MoOCl₃/Si₂H₆ thermal ALD process for Mo on Mo(110), doses: 10 Pa for 2 s then 100 Pa for 10 s, with 5 s purges by a mean-field microkinetic model on RPBE//rev-vdW-DF2 (worse than guessing on published processes) (remark: this model missed its lab check; some by-products' volatility is assumed; self-limited growth, with solid SiO2 favoured) -> net Mo growth per cycle (200 °C) 0.88 atoms/nm², net Mo growth per cycle (300 °C) 5.6 atoms/nm², net Mo growth per cycle (400 °C) 4.2 atoms/nm²